{"formula": "α-cristobalite SiO2(101) slab with 4.9 single Si–OH groups per square nanometer of surface", "case": "reaction Ga-O-H* + TiCl4 → Ga-O-TiCl3* + HCl (next cycle's ligand exchange; following O-H* + GaMe3 → O-GaMe2* + CH4 and then O-GaMe2* + H2O → O-GaMe(OH)* + CH4 and then O-GaMe(OH)* + H2O → O-Ga(OH)2* + CH4; the grafted Ga is bonded to one O and one OH of the surface), simulation cell of area 1.63 nm²", "xc": "HSE06-D3(BJ)//r2SCAN+rVV10", "remark": "r2SCAN+rVV10 missed its lab check on barriers; the starting surface has a lower form", "activation energy from the adsorbed state [eV]": 0.77, "saddle-point energy relative to the reactant asymptote [eV]": -0.41, "reverse barrier from the adsorbed products [eV]": 0.41, "effective activation barrier E_eff (maximum height of any state above any preceding state, desorption included) [eV]": 0.77}
{"formula": "unmodified niobium (110)", "case": "ordered monolayer of the thiol C6H6S (R-SH → RS* + ½ H2, R = phenyl), molecular coverage 3.72 nm⁻², 2 per periodic cell", "xc": "rev-vdW-DF2", "remark": "this kind of calculation missed its lab check; a ring has leant over, and binds through its carbons", "ML thickness (top atom of uncoated substrate to top atom of film, leaving out H) [Å]": 4.4}
{"formula": "IrAl (CsCl prototype), Σ3 (112)[1-10] symmetric tilt grain boundary, S on Al site", "case": "0.88 nm² per solute atom", "xc": "RPBE", "remark": "not checked against measurements", "minimum segregation energy over all sites, relative to a substitutional site in bulk IrAl (negative if bound) [eV]": -1.14}
{"formula": "free-standing α-Al2O3 in the corundum structure (R-3c, (01-12) slab, thickness = 8 cation layers)", "case": "p(2×2), bare surfaces, 1 La_Al per 97 Å² cell in the top cation layer, hkl on a = 4.8, b = 4.8, c = 13.0 Å", "xc": "r2SCAN on r2SCAN+rVV10 geometries", "remark": "the same calculation in r2SCAN+rVV10 missed its lab check", "segregation energy E_seg relative to the centre of the film (negative if favourable) [eV per La]": -4.947}
{"formula": "amorphous In-Ga-Zn oxide (In:Ga:Zn = 1:4:1)", "case": "O atom (bonded to 1 In and 2 Ga; 3.23 Å from the defect) at an O vacancy (charge +2; the missing O was bonded to 2 Ga and 1 Zn; nearest metals Ga at 2.2 Å, Zn at 2.5 Å, Ga at 2.9 Å, Ga at 3.0 Å and Ga at 3.2 Å)", "xc": "r2SCAN", "remark": "such values missed their lab check; a learned potential made the glass; includes a lasting rearrangement of the glass; the sign means little, as η is near 1", "NQCC C_Q for ¹⁷O [MHz]": -3.41, "electric field gradient asymmetry parameter": 0.98}
{"formula": "p(2×2) asymmetric-dimer phase of clean Si0.5Ge0.5(100)", "case": "O atom (in OH; bonded to H, and to Si and Ge of the surface) of reacted H2O2 (split into OH (on Ge and Si) and OH (on Si)), surface coverage 0.82 nm⁻²", "xc": "r2SCAN ΔSCF on r2SCAN+rVV10 geometries", "remark": "not checked against measurements; one random arrangement of the alloy; other products may be lower", "O 1s XPS chemical shift vs. O bonded to both H and O in the free H2O2 molecule [eV]": -2.75, "initial-state contribution to the O 1s core-level shift relative to O bonded to H and O in gaseous H2O2 [eV]": 0.53, "final-state (screening) part of the O 1s shift relative to O bonded to H and O in gaseous H2O2 [eV]": -3.28}
{"formula": "amorphous In-Ga oxide (In:Ga = 2:1)", "case": "In atom (with a share of the trapped electrons; neighbours O at 2.05, 2.09, 2.15 and 2.23 Å; nearest metal In at 2.91 Å; 2.16 Å from the defect) at an O vacancy with one H 2.6 Å away (charge -1; as H on metal; the missing O was bonded to 3 In and 1 Ga; the metals nearest to the vacant site are In at 1.7 Å, Ga at 2.2 Å, In at 2.2 Å, Ga at 2.5 Å and Ga at 3.5 Å)", "xc": "r2SCAN ΔSCF", "remark": "not checked against measurements; a learned potential made the glass; metals trap two of the electrons, and in HSE06 such forms are almost never as stable as charge +1; without the cell's charged background, about 0.2 eV higher per unit of positive charge", "XPS chemical shift ΔE_b of the In 3d level relative to its mean in the defect-free film [eV]": -0.42}
{"formula": "CuAl", "sg": "C2/m, no. 12", "case": "0.2 at.% Al-rich, unit cell with β = 125°", "xc": "r2SCAN + transition-state theory with r2SCAN vibrations", "remark": "this method missed its lab check on diffusion in compounds; leaves out a mechanism that could be faster; a lower path may exist", "c-axis activation volume for net diffusive transport of whole formula units (not tracer diffusion) [atomic volumes]": -0.26}
{"formula": "gaseous Ir(O)H2", "case": "name: dihydridooxoiridium", "xc": "G0W0@ωB97X-D3(BJ)//ωB97X-D3(BJ)", "remark": "not checked against measurements", "binding energy of occupied level 13, counted from the highest, with levels of like energy grouped [eV]": 15.2, "binding energy of occupied level 14, counted from the highest, with levels of like energy grouped [eV]": 28.9, "binding energy of occupied level 15, counted from the highest, with levels of like energy grouped [eV]": 29.8}
{"formula": "the gas-phase dissociation TeH(NHtBu)⁻ (in loosely held pieces) → Te(NHtBu) + H⁻", "xc": "ωB97M-V//ωB97X-D3(BJ)", "remark": "not checked against measurements", "dissociation energy D_0 [eV]": 2.27}
{"formula": "interstitial Be in amorphous W36Si14N50", "case": "largest-void insertion with ionic relaxation, mean of the per-site values", "xc": "r2SCAN", "remark": "this method missed its lab check; a learned potential made the glass; single hops understate the barrier to diffusion", "energy barrier of the most facile single hop [eV]": 0.77, "saddle-point energy of the lowest-barrier hop relative to bulk Be [eV]": -0.13}
{"formula": "the aqueous oxidation of the Si-H bond of Si(OSiH3)2(SiH3)-H (a cluster model of silicon's native oxide) by H2O2 with F⁻", "case": "3 further explicit waters, etchant at 1 mol/L, its parts already together, multistep oxidation", "xc": "PBE0-D3(BJ)/SMD//B3LYP-D4", "remark": "this method missed its lab check", "reactant-complex free energy at 25 °C, referenced to the free reactants [kJ/mol]": 33.7, "G(TS1) − G(separated reactants) for Si–O bond formation with H transfer at 25 °C [kJ/mol]": 52.8, "Gibbs free energy of the intermediate (adduct) relative to the separated reactants at 25 °C [kJ/mol]": 44.5, "free energy of the second transition state (H–O bond forming, Si–H and O–O bonds breaking, hydrogen transfer) with respect to the isolated reactants at 25 °C [kJ/mol]": 76.1, "Gibbs free energy of the product complex relative to the separated reactants at 25 °C [kJ/mol]": -430.6}
{"formula": "gas-phase reaction TiCl3F + HCl → TiCl4 + HF", "xc": "PW6B95-D3(BJ)//ωB97X-D3(BJ)", "remark": "the same calculation in ωB97M-V missed its lab check on transition metals' reaction enthalpies", "enthalpy of reaction at 298 K [kJ/mol]": 21.4}
{"formula": "bare β-Si3N4 (0001) surface", "case": "surface Si atom (bonded to 3 N, and to O of the adsorbate; 0.3 Å below the adsorbate-free surface's top heavy atom) beside reacted Mo(CO)6 (split into C5MoO5 (on N and Si) and CO (on N and Si)), surface coverage 0.67 nm⁻²", "xc": "r2SCAN on r2SCAN+rVV10 geometries", "remark": "the surface is metastable, as it has a lower form; other products may be lower", "Bader charge on Si in the ground state [e]": 3.06, "Bader charge on core-ionised Si, counting the hole's positive charge [e]": 2.96}
{"formula": "alpha-Al2O3", "sg": "R-3c, no. 167", "case": "complex of an yttrium-for-aluminum substitution and an yttrium-for-aluminum substitution, charge +2, spin 1, about C1 symmetry, nucleus: O with 2 Al at 1.86 to 1.95 Å and 2 Y at 2.13 to 2.25 Å, 6.0 Å from the atom with the most spin", "xc": "PBEsol on HSE06 geometries", "isotropic ¹⁷O hyperfine constant A_iso [MHz]": -18.7, "A_dip(¹⁷O) (A∥ = A_iso + 2A_dip) [MHz]": -21.0, "e²qQ/h for ¹⁷O [MHz]": -3.72, "spin density integrated over the atom's Voronoi cell [electrons]": 0.265}
{"formula": "Ga vacancy near the interface of coherently strained Al0.5Ga0.5N on GaN(0001)", "case": "3.5 Å into the Al0.5Ga0.5N from interface 2, the N face, (000-1), of GaN against Al0.5Ga0.5N, at a site bonded to 4 N, Fermi level at the VBM of GaN, against α-Ga", "xc": "HISS", "remark": "one site in one model; the defect moves or rebonds away from this site; a hybrid's energy for a metal is a doubtful reference; not checked against measurements", "formation energy (q = +4) [eV]": 5.45, "formation energy (q = +3) [eV]": 5.75, "formation energy (q = +2) [eV]": 6.93}